Simulation summary

When the (10-12) Hf2Y surface in P6/mmm, no. 191 is calculated with DFT (r2SCAN), the surface energy γ is 1.66 J m-2.
When the (111) Ga9CuCo4Ge2 surface in P2, no. 3 (NSP calculation) is calculated with r²SCAN+rVV10, the surface energy γ is 1.26 J m-2.
When the (10-2) surface of HgIn6Te4 in P-1 is calculated with r²SCAN+rVV10, the surface energy γ is 0.43 J m-2.
When the (10-11) Sc2Sr3Te2O12 surface in R-3, no. 148 is calculated with DFT (r2SCAN) (remark: may be polar), the surface energy γ is 1.37 J m-2.
When the (001) Os3Ce2Li surface in C2/m, no. 12 (different surface termination) is calculated with DFT (r2SCAN), the surface energy γ is 1.11 J m-2.
When the (11-2) surface of Gd2Th2UO10 in C2/m is calculated with DFT (r2SCAN), the surface energy γ is 0.83 J m-2.
We ran r²SCAN+rVV10 on the (010) YLa31CTe23 surface in P1, no. 1 and found that its surface energy γ is 0.96 J m-2.
We ran DFT (r2SCAN) on the (101) surface of NaHg2GaSe4 in I-4 (remark: may be polar) and found that its surface energy γ is 0.24 J m-2.